compound & space group & functional & V/N [Å³ per atom] \\
\hline
SrRh2 & Fd-3m & r²SCAN+SOC & 19.0 \\